crystal & case & theory & remark & transition level above valence band of amorphous Al2O3 (+1/0) [eV] \\
\hline
an O vacancy near the interface of amorphous Al2O3 on amorphous SiO2 & 0.5 Å into the amorphous SiO2 from interface 1 & HSE06 & one site in one model; a metastable level; this method missed its lab check & 1.44 \\